Crystal & Space group & Case & Theory & Remark & Result \\
\hline
AgAuMg2 & P4/mmm & substitutional Ca on the Mg site, 1 of 16 replaced & PBEsol & - & mean density of states in a window of roughly ±0.4 eV centred on EF 0.294 states/eV per atom \\
AsCsCu & C2/m & neutral Cu antisite on the As site, 36-atom simulation cell & HSE12s & - & mean density of states in a window of roughly ±0.4 eV centred on EF 0.361 states/eV per atom \\
ordered Mg0.125Cd0.5Zn0.375S & Pm & neutral S vacancy (site 3 of 8), 32-atom simulation cell & r²SCAN+D3(BJ)-ATM & - & theoretical widest band gap in the vicinity of the Fermi level 1.785 eV; theoretical HOMO-LUMO energy gap ΔEHL 1.785 eV \\
ordered Zr0.5Ti0.5Se2 & P2/m & substitutional Bi on the Ti site, 1 of 4 replaced & HSE06+D3(BJ) & - & mean density of states in a window of roughly ±0.4 eV centred on EF 0.252 states/eV per atom \\
(001) B2Ir surface & Pmmn & 8.0 Å thick film & HSE06 & - & workfunction 4.29 eV \\
Hf6GeAs2 & P31m & neutral O interstitial, 27-atom cell, from the pure elements & WC & doubtful: it includes the strain energy of another functional's geometry & energy of formation -4.09 eV \\
C4CrTaZr2 & Cmmm & neutral Cr vacancy, 32-atom simulation cell & HSE06 & - & mean density of states in a window of roughly ±0.4 eV centred on EF 0.160 states/eV per atom; spin polarization P close to the Fermi level 35.08 %; total spin moment ms of the cell 5.76 Bohr magnetons; largest local magnetic moment (spin contribution) 2.650 Bohr magnetons \\
(110) AgHfPd2 surface & P4/mmm & 4.8 Å thick film & HSE06 & doubtful: it includes the strain energy of another functional's geometry & surface energy σ 1.34 J/m^2 \\
(001) ordered K0.5Na0.5RuO3 surface & C2/c & 13.7 Å thick film & BEEF-vdW & not the ground state & largest local magnetic moment (spin contribution) 0.607 Bohr magnetons \\
Al2As7Ga5 & I-4m2 & neutral As vacancy (site 1 of 4), 28-atom supercell, referenced to the pure elements & HSE06 & doubtful: it includes the strain energy of another functional's geometry & energy of formation 3.35 eV \\
MgO4Sn3 & - & ultrathin sheet & LAK & doubtful & valence band maximum below the vacuum level 3.25 eV \\
(111) CeCs2I6 surface & Fm-3m & 6.8 Å thick film & HSE06 & - & theoretical electronic band gap 2.02 eV \\